DFT results

Q: What does LDA (VWN) give for ordered Ta₀.₅Nb₀.₅N in #174?
A: The density of states within about 0.4 eV of the Fermi energy is 0.096 states/eV per atom.

Task: estimate the LDA result for Ge2BiSb3S8 in Cm (remark: doubtful: it relaxed to a cell whose proportions differ from the given one's by over 8%).
Answer: density of states within about 0.4 eV of the Fermi energy 0.300 states/eV per atom

Q: What does r2SCAN give for WGeSi in C2/m (+2.4% biaxial strain in the (010) plane)?
A: The density of states within about 0.4 eV of the Fermi energy is 0.190 states/eV per atom, the E_strained − E_unstrained is 22.67 meV atom⁻¹ and the average in-plane stress (tensile positive) is 10.22 GPa.

Q: What does LDA give for Co₃Ni₂Si₁₀ in #12 (uniaxial strain ∥ [001]: +1%)?
A: The density of states within about 0.4 eV of the Fermi energy is 0.218 states/eV per atom.

Task: estimate the PBEsol result for Ba3ZrPb2O9 in P4/mmm (remark: doubtful).
Answer: density of states within about 0.4 eV of the Fermi energy 0.051 states/eV per atom

Q: What does SCAN give for Ta6C5 in C2/m (on the lattice of W6C5)?
A: The density of states within about 0.4 eV of the Fermi energy is 0.275 states/eV per atom.

Q: What does WC give for HfZr₂N₃ in #11?
A: The density of states within about 0.4 eV of the Fermi energy is 0.306 states/eV per atom and the E − E(P2/m ordering) is -4.383 meV atom⁻¹.

Task: estimate the vdW-DF result for Al₃B₅As₈ in #8 (+1% equibiaxial strain in (010)).
Answer: density of states within about 0.4 eV of the Fermi energy 0.086 states/eV per atom